Computed values

r²SCAN predicts that Ni at the Σ5 (310)[001] symmetric tilt grain boundary in fcc Ag (substituting for Ag on the boundary plane, one solute atom per 1.07 nm²) (remark: this method missed its lab check) has a solute segregation energy, referenced to a substitutional site in bulk Ag (negative values favour segregation) of -0.05 eV.